{"compound": "CH3 adsorbed on TiN(111), with a full layer of NH in the places of the next N", "system": "coverage 1.08 per nm², intact", "method": "r²SCAN+rVV10", "remark": "an idealized termination; at best metastable, as a reacted form is lower in r2SCAN+rVV10; a bond of the surface opens", "shortest bond from adsorbate C to surface N [Å]": 1.44, "largest change in C-H bond length on adsorption [Å]": 0.023}